Computed values

compound & symmetry & method & shear modulus (Hill average) [GPa] & Young's modulus (Hill average) [GPa] & elastic constant C11 [GPa] & elastic constant C12 [GPa] & elastic constant C44 [GPa] \\
\hline
Ba2HfPtO6 & No. 225 & DFT (PBEsol) & 98.94 & 250.7 & 362.2 & 87.56 & 79.25 \\